DFT results

[r2SCAN+rVV10] ZrRuCoP2 in I-4m2, No. 119: volume = 13.5 A^3/atom
[DFT-LDA] TiTaMoAl in F-43m, No. 216 (remark: doubtful: the average over energy may be far from the value at the Fermi level itself, and can even change the other way): D(E) averaged from about 0.2 eV below to about 0.2 eV above EF = 0.366 states/eV per atom